Simulation summary

PET-MAD-S 1.6 (machine-learned potential) gives Ni2SO (No. 123) a lowest Γ-point phonon frequency excluding acoustic modes (imaginary reported as negative) of 48.23 1/cm.
SevenNet-l3i5 (machine-learned potential) predicts that CaMnF4 (No. 140) ((001) plane strained biaxially by +2.4%) has a strain energy of 6.433 meV atom⁻¹ and an average in-plane stress (tensile positive) of 3.096 GPa.